When the recoil ejection of HfF from the surface of amorphous HfO2 surface with 6.7 nm⁻² OH, modified by OH→F replacement at 5.0 nm⁻² (kick along the outward normal to the group HfF as a whole, which has 3 Hf-O and 2 Hf-F bonds to the surface and whose Hf lies 1.91 Å below the highest atom, 1.19 nm² cell at 0 K) is calculated with r²SCAN molecular dynamics (remark: not checked against measurements; a learned potential made the glass; the threshold for a recoil of one of its atoms alone could be quite different), the critical recoil energy for the Hf to be ejected as HfF2O(OH) is 16.6 eV.
We ran r²SCAN molecular dynamics on the recoil ejection of F from the surface of initially adsorbate-free Mo(110) slab with F added at an areal density of 7.2 nm⁻² (kick along the outward normal to the F atom, which has 3 F-Mo bonds to the surface and is outermost, 0.84 nm² cell at 0 K) (remark: this method missed its lab check on differences between elements' cohesive energies; the fragment may still share charge with the slab where its flight was stopped; may be off, as the trajectory didn't conserve energy well) and found that its minimum recoil kinetic energy needed to escape the surface is 5.57 eV and its threshold recoil energy normalized to the frozen-atom removal energy is 1.03.
When the recoil ejection of TiH from the surface of initially bare TiN(100), then modified (added H: 1.4 per nm²) (kick along the outward normal to the group TiH as a whole, which has 5 Ti-N bonds to the surface and whose Ti lies 1.75 Å below the highest atom, 0.71 nm² cell at 0 K) is calculated with r²SCAN molecular dynamics (remark: not checked against measurements), the minimum recoil kinetic energy needed to escape the surface is 8.72 eV and the threshold recoil energy normalized to the frozen-atom removal energy is 1.02.
We ran r²SCAN molecular dynamics on the recoil ejection of NH2 from the surface of AlN(0001) with a 75:25 NH2/NH3 termination of the top Al atoms (kick along the outward normal to the group NH2 as a whole, which has 1 N-Al bond to the surface and whose N lies 0.57 Å below the highest atom, 1.00 nm² cell at 0 K) (remark: not checked against measurements; the threshold for a recoil of one of its atoms alone could be quite different) and found that its minimum recoil kinetic energy needed to escape the surface is 5.31 eV and its threshold recoil energy normalized to the frozen-atom removal energy is 1.17.